zircon-type praseodymium chromate(V); r2SCAN+U (remark: 4f moments left out); magnetization M: 0.17 μB per atom
ZnLi2SiTe4 in I-42m, #121; HSE06; theoretical E_g: 1.82 eV
ZnAl2Te4 in I-4; G₀W₀@r2SCAN (with r2SCAN's spin-orbit coupling added); theoretical G0W0+SOC direct band gap: 2.77 eV; theoretical difference between the direct and fundamental band gaps (G0W0+SOC): 0.09 eV
MnFeGa in Pnma, (210) surface; r2SCAN; surface energy per unit area: 1.66 J m⁻²
InSbTe3 in R3m, #160; r2SCAN; r2SCAN high-frequency relative permittivity: 23.85
strontium cobalt oxide (SrCo4O8) in C2/m, #12; G₀W₀@HSE06; spin-conserving E_g^dir (G0W0/HSE06): 2.43 eV; CBM spin splitting ΔE_CBM (G₀W₀/HSE06): 0.00 eV; HSE06+G0W0 band gap: 2.24 eV; VBM spin splitting (G0W0, HSE06 starting point): 0.00 eV
titanium tantalum carbide (Ti3Ta2C4) in C2/m, #12; r2SCAN; volume: 11.6 A^3/atom
zirconium telluride (Zr3Te2) in I4/mmm, #139; r2SCAN; theoretical density: 6.61 g/cm3; E_compound − E_competing phases: 29 meV/atom; cohesive energy E_c: 5.17 eV atom⁻¹; Fermi-level density of states: 0.37 per eV per atom